compound	case	theory	remark	core-level Ga 2p3/2 binding-energy shift (relative to the substrate's own line) [eV]
amorphous InGaZnO4 with 6.9 OH per nm²	surface Ga atom (bonded to 3 O, and to N of the adsorbate; 1.1 Å below the adsorbate-free surface's top heavy atom) beside intact adsorbed SiH2(NHtBu)2, coverage 0.43 per nm²	HSE06 ΔSCF on r2SCAN+rVV10 geometries	its lab check passed, but had no case like this; one small patch, and a learned potential made the glass; the surface is metastable, as it has a lower form; a bond of the surface opens	0.55
adsorbate-free β-Ga<sub>2</sub>O<sub>3</sub>(010)	surface Ga atom (bonded to 3 O, and to As of the adsorbate; level with the adsorbate-free surface's top heavy atom; one of 2 alike) beside reacted AsH3 (split into AsH2 (on Ga) and H (on O)), surface coverage 0.73 nm⁻²	HSE06 ΔSCF on r2SCAN+rVV10 geometries	its lab check passed, but had no case like this; the surface is metastable, as it has a lower form; other products may be lower	-0.29